* pristine Ru(0001) against a methylated amorphous SiO2 model of SiOCH bearing 2.8 Si-CH3 and 1.4 OH groups per nm², initial uptake of (1-ethyl-1,4-cyclohexadiene)(ethylbenzene)ruthenium after the inhibitor (dimethylamino)trimethylsilane (100 Pa; a full layer wherever it stays), precursor at 10 Pa: transition-state theory on rev-vdW-DF2//r²SCAN+rVV10 (no better than guessing on published processes) (remark: this method missed its lab check on sticking probabilities; first steps on ideal surfaces, not a film's selectivity; one patch of a glass that a learned potential made; the limits are for a further step that takes 1 s or no time; the slab may have a lower form; this approach missed its lab check on selectivity; uptake on Ru(0001) is rough; uptake on SiOCH may be too low) lower limit of log10 of the uptake rate on Ru(0001) over that on SiOCH (350 °C) -4.2, upper limit of log10 of the uptake rate on Ru(0001) over that on SiOCH (350 °C) -1.3